Nb4SnC2Se [P-6m2]
functional: r²SCAN
real part of the dielectric function at 633 nm: -4.7
imaginary part of the dielectric function at 633 nm: 18

Y$_{6}$AgTe$_{5}$ [C2/m]
functional: r2SCAN+rVV10
real part of the dielectric function at 633 nm: -0.15
imaginary part of the dielectric function at 633 nm: 7.0

Nd$_{3}$Cu$_{4}$Sn$_{4}$ [Immm]
functional: r²SCAN
real part of the dielectric function at 633 nm: 7.6
imaginary part of the dielectric function at 633 nm: 18

Ta$_{2}$VMn [P4/mmm]
functional: r²SCAN
real part of the dielectric function at 633 nm: 5.0
imaginary part of the dielectric function at 633 nm: 22

Zr$_{2}$Pd$_{2}$Zn [P4/mbm]
functional: r²SCAN
real part of the dielectric function at 633 nm: 4.3
imaginary part of the dielectric function at 633 nm: 17

Zn$_{11}$AlSn [C2/m]
functional: r²SCAN
real part of the dielectric function at 633 nm: -46
imaginary part of the dielectric function at 633 nm: 28

CaNi$_{4}$Sn$_{2}$ [I4/mcm]
functional: r²SCAN
real part of the dielectric function at 633 nm: -1.5
imaginary part of the dielectric function at 633 nm: 9.2

Zr$_{4}$TiZn [Cmmm]
functional: r²SCAN
real part of the dielectric function at 633 nm: -2.5
imaginary part of the dielectric function at 633 nm: 26

τ-manganese aluminum
functional: r²SCAN
real part of the dielectric function at 633 nm: -0.32
imaginary part of the dielectric function at 633 nm: 18

PtSnP [P2$_{1}$/c]
functional: r²SCAN
real part of the dielectric function at 633 nm: 20
imaginary part of the dielectric function at 633 nm: 17

La$_{3}$Ni$_{4}$In$_{7}$ [C2/m]
functional: r²SCAN
real part of the dielectric function at 633 nm: -5.7
imaginary part of the dielectric function at 633 nm: 17

Y3PdAl3Sn2 [P-62m]
functional: r²SCAN
real part of the dielectric function at 633 nm: 4.5
imaginary part of the dielectric function at 633 nm: 19

TiW4Si10 [I4/mmm]
functional: r²SCAN
real part of the dielectric function at 633 nm: 18
imaginary part of the dielectric function at 633 nm: 13

Ta$_{3}$Cr$_{3}$C [Fd-3m]
functional: r²SCAN
real part of the dielectric function at 633 nm: 5.1
imaginary part of the dielectric function at 633 nm: 36

Ti$_{4}$W$_{2}$C$_{3}$P$_{3}$ [C2/c]
functional: r²SCAN
real part of the dielectric function at 633 nm: 4.0
imaginary part of the dielectric function at 633 nm: 22

Zr$_{5}$PtSb$_{3}$ [P6$_{3}$/mcm]
functional: r²SCAN
real part of the dielectric function at 633 nm: -0.35
imaginary part of the dielectric function at 633 nm: 20

La$_{5}$Sb$_{4}$S [I4/m]
functional: r2SCAN+rVV10
real part of the dielectric function at 633 nm: 8.7
imaginary part of the dielectric function at 633 nm: 8.3

BaIn [Cmmm]
functional: r²SCAN
real part of the dielectric function at 633 nm: -4.1
imaginary part of the dielectric function at 633 nm: 16

Fe3Sn [Pmmn]
functional: r²SCAN
real part of the dielectric function at 633 nm: -2.8
imaginary part of the dielectric function at 633 nm: 16

Rh$_{3}$P$_{2}$ [P-4m2]
functional: r²SCAN
real part of the dielectric function at 633 nm: 12
imaginary part of the dielectric function at 633 nm: 19

HfZrRh2 [Amm2]
functional: r²SCAN
real part of the dielectric function at 633 nm: 1.3
imaginary part of the dielectric function at 633 nm: 25

ScHf$_{5}$Ir$_{6}$ [Immm]
functional: r²SCAN
real part of the dielectric function at 633 nm: 2.8
imaginary part of the dielectric function at 633 nm: 24

UPd2Ge2 [I4/mmm]
functional: r²SCAN
real part of the dielectric function at 633 nm: 0.15
imaginary part of the dielectric function at 633 nm: 14

La$_{2}$PdAgSb$_{4}$ [P-4m2]
functional: r2SCAN+rVV10
real part of the dielectric function at 633 nm: 4.9
imaginary part of the dielectric function at 633 nm: 11

Ca2AgSi [Fm-3m]
functional: r²SCAN
real part of the dielectric function at 633 nm: -0.25
imaginary part of the dielectric function at 633 nm: 16

Hg2SeS [P3m1]
functional: r2SCAN+rVV10
real part of the dielectric function at 633 nm: 9.0
imaginary part of the dielectric function at 633 nm: 3.6

Ba$_{2}$PdGe$_{2}$ [C2/m]
functional: r²SCAN
real part of the dielectric function at 633 nm: 1.9
imaginary part of the dielectric function at 633 nm: 11

Hf$_{5}$Ru$_{4}$Zn [P4/mmm]
functional: r²SCAN
real part of the dielectric function at 633 nm: 5.1
imaginary part of the dielectric function at 633 nm: 26

LaNi$_{4}$P$_{12}$ [Im-3]
functional: r²SCAN
real part of the dielectric function at 633 nm: 1.8
imaginary part of the dielectric function at 633 nm: 21

Lu$_{8}$Te [P-62m]
functional: r²SCAN
real part of the dielectric function at 633 nm: 3.4
imaginary part of the dielectric function at 633 nm: 21

AgIr$_{2}$S$_{4}$ [Fd-3m]
functional: r²SCAN
real part of the dielectric function at 633 nm: 9.6
imaginary part of the dielectric function at 633 nm: 3.2

CaMg$_{5}$Sn$_{6}$ [C2/m]
functional: r²SCAN
real part of the dielectric function at 633 nm: 0.03
imaginary part of the dielectric function at 633 nm: 24